* Mg6CdZnS8 (P4/mmm): MACE-MPA-0 (machine-learned potential) enthalpy of formation -1.19 eV per atom
* tetragonal Au$_5$Ag (P4/mmm): DFT-LDA enthalpy of formation -0.02 eV per atom
* monoclinic TiPtS$_2$Se$_2$ (Cm): rev-vdW-DF2 enthalpy of formation -0.83 eV per atom
* orthorhombic In$_2$GaBSb$_4$ (Pmm2): DFT (PBEsol) enthalpy of formation 0.16 eV per atom
* tetragonal TiNb$_3$C$_2$N$_2$ (P4/mmm): PET-OMat-S (machine-learned potential) enthalpy of formation -0.87 eV per atom
* rhombohedral ordered Hg$_{0.25}$Zn$_{0.75}$Se (R3m): HSE06 hybrid DFT enthalpy of formation -0.71 eV per atom
* tetragonal CaPdRhP$_2$ (I$\bar{4}$m2): r2SCAN meta-GGA enthalpy of formation -0.96 eV per atom
* orthorhombic Na$_2$MgCl$_4$ (Cmmm): BEEF-vdW enthalpy of formation -2.00 eV per atom
* hexagonal Au$_3$In (P6$_3$/mmc): r2SCAN meta-GGA enthalpy of formation -0.13 eV per atom
* potassium tetrachloroplatinate (P4/mmm): DFT (PBEsol) enthalpy of formation -1.39 eV per atom; vs experiment: formation enthalpy = -254.7 kcal/mol, or -1.578 eV/atom (298 K)
* tetragonal CaWS$_4$ (I4$_1$/a): HSE06 hybrid DFT enthalpy of formation -0.94 eV per atom
* tetragonal ScSi$_2$NbO$_8$ (I$\bar{4}$): vdW-DF-C09 (remark: doubtful: it includes the strain energy of another functional's geometry) enthalpy of formation -3.10 eV per atom
* ZrTi2Cu (P4/mmm): vdW-DF-C09 enthalpy of formation -0.03 eV per atom
* spinel ZnIn$_2$O$_4$ (Fd$\bar{3}$m): vdW-DF enthalpy of formation -1.61 eV per atom
* Ca4BiSe2I (I4/mmm): PET-OMAD-S (machine-learned potential) enthalpy of formation -1.56 eV per atom
* GeSi3O8 (Pmmm): DFT (PBEsol) enthalpy of formation -2.54 eV per atom
* trigonal Cd$_2$SnS$_2$Te (P3m1): DFT-LDA enthalpy of formation -0.44 eV per atom
* orthorhombic SiSSe (I2$_1$2$_1$2$_1$): DFT-LDA enthalpy of formation -0.56 eV per atom
* tetragonal YNiCuSi$_2$ (I$\bar{4}$m2): HSE06 hybrid DFT enthalpy of formation -0.76 eV per atom
* CaLuS2 (P63/mmc): MS2 (remark: doubtful: it includes the strain energy of another functional's geometry) enthalpy of formation -2.08 eV per atom
* triclinic Mg$_3$Zn$_3$S$_2$Se$_2$Te$_2$ (P1): PET-MAD-S 1.6 (machine-learned potential) enthalpy of formation -1.07 eV per atom
* monoclinic ordered SiTe$_{0.5}$S$_{1.5}$ (Cm): DFT-LDA enthalpy of formation -0.52 eV per atom
* monoclinic Ca$_2$PbWO$_6$ (C2/m): DFT-LDA (remark: doubtful: it includes the strain energy of another functional's geometry) enthalpy of formation -2.64 eV per atom
* trigonal Cd$_3$Zn$_3$S$_5$Te (P3m1): DFT (PBEsol) enthalpy of formation -0.61 eV per atom
* tetragonal SrMgZn$_3$ (I$\bar{4}$m2): r2SCAN meta-GGA enthalpy of formation -0.19 eV per atom
* tetragonal ScHfPtZn (P4mm): HSE06 hybrid DFT (remark: doubtful: it includes the strain energy of another functional's geometry) enthalpy of formation -0.79 eV per atom
* hexagonal W$_4$GaGeC$_2$ (P$\bar{6}$m2): MS0 (remark: doubtful: it includes the strain energy of another functional's geometry) enthalpy of formation 0.22 eV per atom
* trigonal Cd$_3$Hg$_3$Se$_5$Te (P3m1): AM05 enthalpy of formation -0.38 eV per atom
* hexagonal Li$_5$Pd (P$\bar{6}$2m): r2SCAN meta-GGA enthalpy of formation -0.17 eV per atom
* orthorhombic InSn$_2$ (Pnnm): rev-vdW-DF2 (remark: doubtful: it includes the strain energy of another functional's geometry) enthalpy of formation 0.17 eV per atom
* AgAlSe2 (P3m1): MACE-MPA-0+D3(BJ) (machine-learned potential) enthalpy of formation -0.55 eV per atom
* MoSi3C4 (P3m1): DFT (PBEsol) enthalpy of formation 0.01 eV per atom